First-principles data

Task: estimate the harmonic transition-state theory on r2SCAN+rVV10//rev-vdW-DF2 result for the reaction Si2H6* → SiH3SiH2* + H* on Co/Si-terminated CoSi(100) precovered with 13.7 Si per nm² (1.17 nm² cell) (remark: the same calculation in rev-vdW-DF2 missed its lab check on clean surfaces' barriers; the slab's lower magnetic state isn't used).
Answer: log10 of the forward rate constant in s⁻¹ (200 °C) 7.3, log10 of the forward rate constant in s⁻¹ (300 °C) 8.1, log10 of the forward rate constant in s⁻¹ (400 °C) 8.6, log10 of the backward rate constant in s⁻¹ (300 °C, per site at unit coverages) -0.9 and log10 of the reaction probability per collision from the gas (300 °C) -3.8

Q: What does PBEsol at r2SCAN's lattice give for a defect pair of oxygen-site nitrogen and hafnium-site yttrium in ordered Hf₀.₅Zr₀.₅O₂ (space group Pc) (polar orthorhombic phase, Hf and Zr in alternate (001) planes, charge 0, at a 3-fold site of O, C1 symmetry, local vibrational mode: the only one, an asymmetric O-N-Zr stretch) (remark: its lab check passed, but had no case like this; may lie within the host's longitudinal optical band)?
A: The harmonic wavenumber is 837 cm-1.

Task: estimate the r2SCAN+rVV10//rev-vdW-DF2 result for the reaction Si2H6* → SiH3SiH2* + H* on Mo(110) precovered with 2.3 acac per nm² (1.75 nm² cell, acac: acetylacetonate) (remark: the same calculation in rev-vdW-DF2 missed its lab check on clean surfaces' barriers; it may split as it lands; the layer has a lower arrangement that the search missed; further bonds break past the saddle; the top lies below the separated reactants or products).
Answer: activation barrier from the adsorbed reactant -0.02 eV

Task: estimate the r2SCAN+rVV10 on rev-vdW-DF2 geometries result for an ordered monolayer of the alcohol C10H5F17O (R-OH → RO* + ½ H2, R = 1H,1H,2H,2H-perfluorodecyl) on bare Pt(111) substrate (packing density 3 molecules/nm², 1 per supercell) (remark: not checked against measurements).
Answer: reaction energy per molecule (from the uncoated surface and the gas, negative if favourable) -0.47 eV and work function of the uncoated surface 5.84 eV

Q: What does DFT (PBEsol) give for a zinc interstitial in AlAs (in the lowest-lying minimum on its diffusion path) (remark: not checked against measurements)?
A: The relaxation volume (charge +2, Fermi level at the valence band top) is 12.7 Å³ and the relaxation volume (charge +2, Fermi level at the conduction band bottom) is 5.2 Å³.

Q: What does optB88-vdW//rev-vdW-DF2 give for atomic H adsorbed on Si-terminated PtSi(011) (axes b < a < c) precovered with 5.1 CH3 per nm² (1.58 nm² cell) (remark: the same calculation in rev-vdW-DF2 missed its lab check on clean surfaces)?
A: The formation energy (against H2(g)) is 0.08 eV and the change in adsorption energy from the clean surface (positive if weaker) is 0.72 eV.

Q: What does DFT (r2SCAN) give for a defect pair of zirconium-site germanium and zirconium-site silicon in monoclinic ZrO₂ (space group P2₁/c) (charge 0, C1 symmetry, atom: the defect's Si, with 4 O as neighbours)?
A: The on-site force constant (stiffest axis, with all other atoms held) is 42.2 eV/Å², the on-site force constant (middle axis, with all other atoms held) is 39.9 eV/Å² and the on-site force constant (softest axis, with all other atoms held) is 26.9 eV/Å².

Q: What does r2SCAN+rVV10 give for a single Zn atom adsorbed on the H-passivated Si(100)-2×1 surface with one H per dimer atom?
A: The distance to the nearest H atom (at its lowest site) is 2.95 Å, the height above the clean surface's outermost atom (at its lowest site) is -0.36 Å, the Bader charge (at its lowest site) is 0.10 e and the magnitude of its Hirshfeld spin moment (at its lowest site) is 0.00 μB.

Q: What does ωB97X-D3(BJ) give for gaseous W(CO)4(NMe3)⁻ (doublet, anion of: tetracarbonyl(trimethylamine)tungsten)?
A: The highest Hirshfeld spin population on one carbonyl ligand is 0.29 and the Hirshfeld spin population on the trimethylamine ligand is 0.08.

Q: What does r2SCAN ΔSCF give for an O atom (neighbours In at 2.09 Å (which has 6 O), In at 2.12 Å (6 O), In at 2.16 Å (6 O), In at 2.26 Å (6 O)) in am-In₂O₃ (undefected host, quenched structure no. 6) (remark: not checked against measurements; a learned potential made the glass)?
A: The core-level O 1s binding-energy shift (relative to its element's mean in the defect-free film) is -0.09 eV.

Q: What does DFT (r2SCAN) give for a defect pair of hafnium-site yttrium and a hydrogen interstitial in monoclinic HfO₂ (ground-state configuration in each charge state) (remark: the pair may not be bound; not checked against measurements)?
A: The lowest principal value of the elastic dipole (positive if it expands the crystal) (charge -2, Fermi level at the valence band top) is 8.3 eV, the middle principal value of the elastic dipole (positive if it expands the crystal) (charge -2, Fermi level at the valence band top) is 12.5 eV and the highest principal value of the elastic dipole (positive if it expands the crystal) (charge -2, Fermi level at the valence band top) is 19.4 eV.

Task: estimate the r2SCAN+rVV10 result for the reaction WCl5 → WCl4* + Cl* (dissociative adsorption) on bare α-Al2O3(0001) (1.37 nm² cell) (remark: so low a frequency is only rough).
Answer: lower bound on the transition state's imaginary frequency 93 cm-1

Q: What does LAK on r2SCAN+rVV10 geometries give for 2H-stacked MoTe₂ (P63/mmc) in which tantalum substitutes for 2% of the molybdenum atoms (impurity density 2.6×10²⁰ cm⁻³) (layered bulk, neutral dopants in a periodic supercell, undoped r2SCAN+rVV10 lattice parameters, without SOC) (remark: not checked against measurements)?
A: The number of free holes per dopant is 1.

Task: estimate the r2SCAN+rVV10 result for the reaction GeCl3* → GeCl2* + Cl* (decomposition of an adsorbed fragment; the group's Cl moves to a surface Ge atom that is two bonds from its site, and its Ge atom bonds to a surface Ge atom that is bonded to its site) at neighbouring atoms of two dimers in one row (Ge-GeCl3 and Ge-Cl) on otherwise bare Ge(001)-(2×1) (lateral cell area of 2.56 nm²) (remark: this method missed its lab check on barriers; other bonds change too; the forward barrier counts from a state in which a bond has already changed; the surface rearranged as it relaxed).
Answer: activation barrier (from the start of the path) 1.35 eV and reverse barrier 0.42 eV

Q: What does rev-vdW-DF2 give for an ordered monolayer of the phosphonic acid C4H11O3P (R-PO(OH)2 → RPO3H* + H*, R = butyl, H* on a surface anion) on clean MgO(100) surface (packing density 3.25 molecules/nm², 2 per supercell) (remark: this kind of calculation missed its lab check; such tilts were far too large)?
A: The mean tilt of the tails from the surface normal is 64.5 degrees.

Task: estimate the G0W0@ωB97X-D3(BJ)//ωB97X-D3(BJ) result for gaseous InMe(OH)2 (name: dihydroxo(methyl)indium) (remark: not checked against measurements).
Answer: binding energy of occupied level 2 (counted from the highest, with levels of like energy grouped) 11.1 eV, binding energy of occupied level 3 (counted from the highest, with levels of like energy grouped) 11.3 eV, binding energy of occupied level 4 (counted from the highest, with levels of like energy grouped) 12.9 eV, binding energy of occupied level 5 (counted from the highest, with levels of like energy grouped) 14.5 eV, binding energy of occupied level 6 (counted from the highest, with levels of like energy grouped) 14.6 eV and binding energy of occupied level 7 (counted from the highest, with levels of like energy grouped) 15.5 eV